DFT results

At the rev-vdW-DF2 level, WOCl adsorbed on Si-terminated t-WSi2(112) shows a shortest interfacial W–Si bond, adsorbate W to surface Si of 2.52 angstrom, a nearest-neighbor distance from adsorbate W to surface W of 3.19 angstrom, a shortest interfacial O–Si bond, adsorbate O to surface Si of 1.68 angstrom, an intra-adsorbate W–Cl bond length of 2.30 angstrom and an intra-adsorbate W–O bond length of 1.95 angstrom.